formula; symmetry; functional; result
EuRu2Si2; I4/mmm; DFT-r2SCAN; "μ_0M_s 0.94 T; electron spin polarisation at εF 51 %"
La6CO2N2; C2/m; DFT-r2SCAN; "μ_0M_s 0.063 T; electron spin polarisation at εF 3 %"
CrNiIr2; P4/mmm; DFT-r2SCAN; "μ_0M_s 0.35 T; electron spin polarisation at εF 37 %"
Ni6Rh2Zn; C2/m; DFT-r2SCAN; "μ_0M_s 0.65 T; electron spin polarisation at εF -59 %"
Co4MnSe8; F-43m; DFT-r2SCAN; "μ_0M_s 0.14 T; electron spin polarisation at εF 100 %"
Fe2Pd3Pt; Cmmm; DFT-r2SCAN; "μ_0M_s 1.08 T; electron spin polarisation at εF -53 %"
Ti2Fe3; I4/mmm; DFT-r2SCAN; "μ_0M_s 0.66 T; electron spin polarisation at εF -19 %"
Li3CrNp2Se6; C2/m; DFT-r2SCAN; μ_0M_s 0.47 T
MgFePt6; P4/mmm; DFT-r2SCAN; "μ_0M_s 0.46 T; electron spin polarisation at εF 17 %"
KMn2O(HPO4)(PO4); P21/m; r²SCAN+U; μ_0M_s 0.51 T
Pa3Pu2O9; I-4m2; DFT-r2SCAN; "μ_0M_s 0.75 T; electron spin polarisation at εF 96 %"
NiV2(NH3)2O6; Pnma; r²SCAN+U; μ_0M_s 0.13 T